DFT results

compound	space group	case	theory	remark	change in rigid work of separation per S atom relative to the pure crystal [eV]	theoretical cohesive strength for rigid-block separation [GPa]	relative change in peak traction with respect to the pure crystal [%]
cubic Cu	Fm-3m	cleavage through a sheet of S on Cu sites in the (111) plane, 1 S per 2 primitive in-plane unit cells (planar density 9.04 × 10¹⁴ cm⁻²), electrically neutral cell, fracture plane between layers initially 2.06 Å apart	r2SCAN	not checked against measurements	-1.28	9.14	-58.9